DFT results

CuBiHfS<sub>4</sub> (space group Imma, no. 74), Zr<sub>Hf</sub> center, sublattice concentration 1/4 by GAM -> theoretical widest gap near the Fermi level 0.885 eV, theoretical gap between filled and empty levels 0.885 eV
Cs<sub>4</sub>HClBr<sub>2</sub> (space group P2/m, no. 10), neutral Br<sub>Cl</sub> center, supercell of 32 atoms by DFT-HSE06 -> theoretical widest gap near the Fermi level 4.190 eV, theoretical gap between filled and empty levels 4.190 eV
1T-platinum disulphide (space group P-3m1, no. 164), Pd<sub>Pt</sub> center, x_Pd = 16.7% by DD-RSH-CAM -> theoretical widest gap near the Fermi level 0.822 eV, theoretical gap between filled and empty levels 0.822 eV; vs experiment: undoped PtS2 (P-3m1): band gap = 0.95 eV (layer-type structure)
dimagnesium silicate (space group Cmc2<sub>1</sub>, no. 36) by DFT-HSE06 -> theoretical widest gap near the Fermi level 6.752 eV, theoretical gap between filled and empty levels 6.752 eV; vs experiment: Mg2SiO4 (forsterite, Pnma): band gap = 8.8 eV (298 K, approximate value)